First-principles data

crystal, case, theory, remark, result
gaseous nBuNH2, name: butylamine, B2GP-PLYP-D3(BJ)//ωB97X-D3(BJ), -, vertical ionization energy 9.25 eV; adiabatic ionization energy 8.56 eV
gaseous SbCl3(PH3), name: trichloro(phosphine)antimony, r²SCAN-D4//ωB97X-D3(BJ), not checked against measurements, vertical ionization energy 9.41 eV; vertical electron affinity 0.39 eV; adiabatic electron affinity (the anion is in loosely held pieces) 1.87 eV; anion vertical detachment energy (the anion is in loosely held pieces) 3.56 eV
gaseous PdCp(allyl), name: (allyl)(cyclopentadienyl)palladium, ωB97M-V//ωB97X-D3(BJ), not checked against measurements, vertical ionization energy 7.17 eV; adiabatic ionization energy 6.90 eV; adiabatic electron affinity (the anion is rearranged) 0.50 eV; anion vertical detachment energy (the anion is rearranged) 1.43 eV
gaseous BMeBr2, name: dibromo(methyl)borane, r²SCAN-D4//ωB97X-D3(BJ), this method's mean absolute error is over its lab check's limit, vertical ionization energy 10.11 eV
gaseous OsO3F, name: fluorotrioxoosmium, ωB97M-V//ωB97X-D3(BJ), "not checked against measurements; unsure, as CCSD(T) disagrees", vertical ionization energy 10.40 eV; adiabatic ionization energy 9.74 eV; vertical electron affinity 2.53 eV
gaseous AlH3(NEtMe2), name: (ethyldimethylamine)trihydridoaluminium (DMEAA), r²SCAN-D4//ωB97X-D3(BJ), not checked against measurements, vertical ionization energy 9.27 eV; adiabatic ionization energy 8.24 eV
gaseous MoH2Cl2, name: dichlorodihydridomolybdenum, CCSD(T)//ωB97X-D3(BJ), not checked against measurements, vertical ionization energy 8.95 eV; vertical electron affinity 1.84 eV; adiabatic electron affinity 2.46 eV; anion vertical detachment energy 2.87 eV
gaseous CoMe(CO)2, name: dicarbonyl(methyl)cobalt, B2GP-PLYP-D3(BJ)//ωB97X-D3(BJ), not checked against measurements, vertical ionization energy 8.28 eV; vertical electron affinity 0.71 eV; adiabatic electron affinity 1.00 eV; anion vertical detachment energy 1.12 eV
gaseous Sb(SiH3), name: (silyl)antimony, r²SCAN-D4//ωB97X-D3(BJ), not checked against measurements, vertical ionization energy 8.51 eV; adiabatic ionization energy 8.39 eV; vertical electron affinity 1.54 eV; adiabatic electron affinity 1.64 eV; anion vertical detachment energy 1.71 eV
gaseous InHEt, name: ethylhydridoindium, ωB97M-V//ωB97X-D3(BJ), not checked against measurements, vertical ionization energy 7.04 eV; adiabatic ionization energy 6.12 eV; vertical electron affinity 0.85 eV; adiabatic electron affinity 1.29 eV; anion vertical detachment energy 1.55 eV
gaseous Zn(Me-amd), "name: (N,N'-dimethylacetamidinato)zinc", ωB97M-V//ωB97X-D3(BJ), not checked against measurements, vertical ionization energy 6.78 eV; adiabatic ionization energy 6.53 eV; vertical electron affinity 0.57 eV; adiabatic electron affinity (the anion is rearranged) 1.37 eV; anion vertical detachment energy (the anion is rearranged) 2.46 eV
gaseous S(OH)(OiPr), name: hydroxo(isopropoxo)sulfur, CCSD(T)//ωB97X-D3(BJ), not checked against measurements, vertical ionization energy 8.81 eV; adiabatic ionization energy 8.19 eV; adiabatic electron affinity (the anion is rearranged) 1.24 eV; anion vertical detachment energy (the anion is rearranged) 2.10 eV
gaseous PtO, name: platinum monoxide, r²SCAN-D4//ωB97X-D3(BJ), not checked against measurements, vertical ionization energy 10.06 eV
gaseous Mo(CO)5(PF3), name: pentacarbonyl(trifluorophosphine)molybdenum, PBE0-D3(BJ)//ωB97X-D3(BJ), not checked against measurements, vertical ionization energy 8.79 eV; adiabatic ionization energy 8.44 eV; vertical electron affinity 0.39 eV; adiabatic electron affinity 0.78 eV; anion vertical detachment energy 1.97 eV
gaseous Pd(PF3)3, name: tris(trifluorophosphine)palladium, ωB97M-V//ωB97X-D3(BJ), not checked against measurements, vertical ionization energy 9.63 eV; adiabatic ionization energy 8.40 eV; vertical electron affinity 0.92 eV; adiabatic electron affinity 1.30 eV; anion vertical detachment energy 1.70 eV
gaseous SnH2(py), name: dihydrido(pyridine)tin, PBE0-D3(BJ)//ωB97X-D3(BJ), not checked against measurements, vertical ionization energy 7.29 eV; adiabatic ionization energy 6.76 eV; vertical electron affinity 0.32 eV; adiabatic electron affinity 0.70 eV; anion vertical detachment energy 0.94 eV